Calculated properties

## B2 RuAl [Pm3̄m], -0.5% isotropic strain within the (110) plane
r2SCAN results
density: 8.073 g cm⁻³
mean nearest-neighbour distance: 2.569 Å
shortest Al–neighbor distance in the first coordination shell: 2.569 Å
longest Al–neighbour distance in the first coordination sphere: 2.584 Å
(110) out-of-plane strain: 0.355 %
experimental value: unstrained RuAl (B2, Pm-3m): density = 7.95 g/cm³

## Be₃ZnSeTe₃ [R3m]
r2SCAN results
density: 5.059 g cm⁻³
mean nearest-neighbour distance: 2.398 Å
lattice parameter a: 4.003 Å
c-axis length: 39.31 Å
average of the 4 shortest interatomic distances from the Be site: 2.419 Å

## Ga₃AlN₃Sb [R3m]
r2SCAN results
density: 5.466 g cm⁻³
mean nearest-neighbour distance: 2.036 Å
lattice parameter a: 3.149 Å
c-axis length: 42.46 Å
average of the 4 shortest interatomic distances from the N site: 1.937 Å

## CuPdNi2Ge2 [P4mm]
r2SCAN results
density: 8.951 g cm⁻³
mean nearest-neighbour distance: 2.395 Å
lattice parameter a: 3.670 Å
c-axis length: 5.958 Å
average of the 13 shortest interatomic distances from the Cu site: 2.824 Å

## LiYOS [P4/nmm]
r2SCAN results
density: 3.823 g cm⁻³
mean nearest-neighbour distance: 2.316 Å
lattice parameter a: 3.826 Å
c-axis length: 8.542 Å
average of the 4 shortest interatomic distances from the Y site: 2.220 Å

## Cd₄MgS₅ [I4̄m2]
HSE06 results
density: 4.230 g cm⁻³
mean nearest-neighbour distance: 2.521 Å
lattice parameter a: 4.134 Å
c-axis length: 29.14 Å
average of the 4 shortest interatomic distances from the Mg site: 2.462 Å

## YIr2GeP [I4mm]
r2SCAN results
density: 11.61 g cm⁻³
mean nearest-neighbour distance: 2.509 Å
lattice parameter a: 4.040 Å
c-axis length: 10.12 Å
average of the 4 shortest interatomic distances from the Ir site: 2.427 Å

## PbGe₃Se₂Te₂ [Cm]
PBEsol results
density: 6.750 g cm⁻³
mean nearest-neighbour distance: 2.765 Å
lattice parameter b: 4.138 Å
c-axis length: 7.235 Å
angle between the a and c axes of the conventional cell: 99.70 degrees
average of the 6 shortest interatomic distances from the Pb site: 3.096 Å

## Lu₂CuO₄ [Cmce]
PBEsol results
density: 9.786 g cm⁻³
mean nearest-neighbour distance: 2.003 Å
lattice parameter a: 4.991 Å
lattice parameter b: 11.84 Å
c-axis length: 5.485 Å
average of the 8 shortest interatomic distances from the Lu site: 2.447 Å

## TiZrSeTe₃ [P3m1]
r²SCAN+rVV10 results
density: 5.866 g cm⁻³
mean nearest-neighbour distance: 2.784 Å
lattice parameter a: 3.785 Å
c-axis length: 13.71 Å
average of the 6 shortest interatomic distances from the Zr site: 2.809 Å

## Mg3HfTi2Zr3Pd3 [Cmm2]
r2SCAN results
density: 6.829 g cm⁻³
mean nearest-neighbour distance: 2.787 Å
lattice parameter a: 4.523 Å
lattice parameter b: 13.59 Å
c-axis length: 7.440 Å
average distance from Hf to its 13 nearest neighbors: 3.007 Å

## Cs₂Hg₃Zr₂S₈ [P1̄]
HSE06 results
density: 4.608 g cm⁻³
mean nearest-neighbour distance: 2.566 Å
lattice parameter a: 6.808 Å
lattice parameter b: 8.197 Å
c-axis length: 9.355 Å
average of the 4 shortest interatomic distances from the Zr site: 2.413 Å

## In3B4P4As3 [R3m]
r2SCAN results
density: 4.975 g cm⁻³
mean nearest-neighbour distance: 2.176 Å
lattice parameter a: 3.135 Å
c-axis length: 86.63 Å
average of the 4 shortest interatomic distances from the B site: 1.951 Å

## Si2GeP4 [Imma]
r2SCAN results
density: 3.381 g cm⁻³
mean nearest-neighbour distance: 2.324 Å
lattice parameter a: 6.975 Å
lattice parameter b: 7.113 Å
c-axis length: 10.01 Å
average distance from Ge to its 4 nearest neighbors: 2.450 Å

## Cd₂PbS₂Se [P1]
HSE06 results
density: 6.418 g cm⁻³
mean nearest-neighbour distance: 2.620 Å
lattice parameter a: 4.081 Å
lattice parameter b: 7.291 Å
c-axis length: 10.68 Å
average of the 2 shortest interatomic distances from the Pb site: 2.895 Å

## CuZnInSe₃ [Cm]
r2SCAN results
density: 5.554 g cm⁻³
mean nearest-neighbour distance: 2.448 Å
lattice parameter a: 13.51 Å
lattice parameter b: 4.090 Å
c-axis length: 5.745 Å
angle between the a and c axes of the conventional cell: 115.1 degrees

## Mg3Co2Cu [Cmmm]
r2SCAN results
density: 5.082 g cm⁻³
mean nearest-neighbour distance: 2.594 Å
lattice parameter a: 4.222 Å
lattice parameter b: 12.65 Å
c-axis length: 3.112 Å
average of the 14 shortest interatomic distances from the Co site: 2.793 Å

## HgBe₃STe₃ [Amm2]
PBEsol results
density: 5.875 g cm⁻³
mean nearest-neighbour distance: 2.313 Å
lattice parameter a: 4.002 Å
lattice parameter b: 7.976 Å
c-axis length: 11.38 Å
mean first-shell distance at the Be site: 2.317 Å

## Sc₂ZrPt₃ [Immm]
r2SCAN results
density: 11.29 g cm⁻³
mean nearest-neighbour distance: 2.737 Å
lattice parameter a: 3.463 Å
lattice parameter b: 4.308 Å
c-axis length: 15.11 Å
average of the 8 shortest interatomic distances from the Zr site: 2.755 Å

## ZnHg₃Te₄ [R3m]
r2SCAN results
density: 7.246 g cm⁻³
mean nearest-neighbour distance: 2.770 Å
lattice parameter a: 4.565 Å
c-axis length: 44.85 Å
average of the 4 shortest interatomic distances from the Hg site: 2.827 Å

## CaZn₂O₃ [P31m]
r2SCAN results
density: 4.489 g cm⁻³
mean nearest-neighbour distance: 2.001 Å
lattice parameter a: 5.930 Å
c-axis length: 5.316 Å
average of the 4 shortest interatomic distances from the Ca site: 2.200 Å

## NbIr₅Al₄ [P4/mmm]
PBEsol results
density: 13.99 g cm⁻³
mean nearest-neighbour distance: 2.587 Å
lattice parameter a: 2.931 Å
c-axis length: 16.05 Å
average of the 12 shortest interatomic distances from the Nb site: 2.852 Å

## wurtzite-derived Zn₂SbN₃
r2SCAN results
density: 6.316 g cm⁻³
mean nearest-neighbour distance: 1.993 Å
lattice parameter a: 9.984 Å
lattice parameter b: 5.750 Å
c-axis length: 5.396 Å
average of the 4 shortest interatomic distances from the Sb site: 2.002 Å

## Ta2CSb [P63/mmc]
r2SCAN results
density: 13.04 g cm⁻³
mean nearest-neighbour distance: 2.390 Å
lattice parameter a: 3.384 Å
c-axis length: 12.73 Å
average of the 3 shortest interatomic distances from the Ta site: 2.228 Å

## Zr₂SnAsTe₂ [P4̄m2]
r²SCAN+D3(BJ) results
density: 7.576 g cm⁻³
mean nearest-neighbour distance: 2.943 Å
lattice parameter a: 4.012 Å
c-axis length: 8.597 Å
average of the 8 shortest interatomic distances from the Sn site: 2.901 Å

## GaAl₂B₂Sb₅ [R3m]
r2SCAN results
density: 5.069 g cm⁻³
mean nearest-neighbour distance: 2.450 Å
lattice parameter a: 4.102 Å
c-axis length: 50.87 Å
mean first-shell distance at the Sb site: 2.519 Å

## Tl₃Ga₃SeS₂Te₃ [P1]
rVV10 results
density: 6.183 g cm⁻³
mean nearest-neighbour distance: 2.541 Å
lattice parameter a: 6.681 Å
lattice parameter b: 6.835 Å
c-axis length: 8.605 Å
average of the 4 shortest interatomic distances from the Tl site: 2.975 Å

## BaLuF₅ [P4/mmm]
r2SCAN results
density: 7.030 g cm⁻³
mean nearest-neighbour distance: 2.384 Å
lattice parameter a: 3.807 Å
c-axis length: 6.636 Å
average of the 8 shortest interatomic distances from the Lu site: 2.261 Å

## MgAgInSn [P3m1]
r2SCAN results
density: 6.202 g cm⁻³
mean nearest-neighbour distance: 2.771 Å
lattice parameter a: 4.546 Å
c-axis length: 5.471 Å
average of the 8 shortest interatomic distances from the Ag site: 2.810 Å

## ScTaN2O [Pmc21]
r2SCAN results
density: 7.433 g cm⁻³
mean nearest-neighbour distance: 2.003 Å
lattice parameter a: 3.813 Å
lattice parameter b: 5.565 Å
c-axis length: 5.683 Å
average of the 6 shortest interatomic distances from the Sc site: 2.310 Å

## YBC [P6̄m2]
r2SCAN results
density: 5.809 g cm⁻³
mean nearest-neighbour distance: 2.052 Å
average distance from B to its 3 nearest neighbors: 1.744 Å
average distance from C to its 3 nearest neighbors: 1.744 Å

## NbRu₂In [Fm3̄m]
PBEsol results
density: 10.86 g cm⁻³
mean nearest-neighbour distance: 2.730 Å
lattice parameter a: 6.305 Å
average of the 8 shortest interatomic distances from the Nb site: 2.730 Å